First-principles data

1. rutile O2Ti, (001)-plane biaxial strain: -0.75%: DFT-PBEsol minimum optical phonon frequency ω_min at the Γ point (imaginary modes negative) 91.81 1/cm
2. ordered Ge0.625Si0.375 in P3m1, #156, under an applied pressure of 2 GPa: PET-MAD-S 1.6 (machine-learned potential) minimum optical phonon frequency ω_min at the Γ point (imaginary modes negative) 55.55 1/cm